First-principles data

Task: estimate the BEEF-vdW on rescaled rev-vdW-DF2 geometries result for a single Zn-for-Si substitution in the terminating Si plane of NbSi2(10-12) (remark: the same calculation in rev-vdW-DF2 missed its lab check on pure metals).
Answer: substitution energy of Zn for Si relative to bulk Zn and bulk Si 0.97 eV and segregation energy E_seg with respect to the same type of site at a depth of 4.1 Å (negative if this site is favoured) -0.23 eV

Q: What does transition-state theory on optB88-vdW//r2SCAN+rVV10 give for the reaction O-H* + RuO4 → O-RuO3(OH)* on amorphous SiO2 with 4.1×10¹⁴ OH/cm² (1.45 nm² cell, gas at 10 Pa) (remark: r2SCAN+rVV10 missed its lab check on sticking probabilities; one patch of a glass that a learned potential made; the product can fall back, so it assumes a further step that takes 1 s; the slab has a lower form)?
A: The log10 of the net rate per site in s⁻¹ at 150 °C, ignoring competing reactions is -17.9, the log10 of the net rate per site in s⁻¹ at 250 °C, ignoring competing reactions is -16.8, the log10 of the net rate per site in s⁻¹ at 350 °C, ignoring competing reactions is -16.0 and the log10 of the net rate per site in s⁻¹ at 450 °C, ignoring competing reactions is -15.5.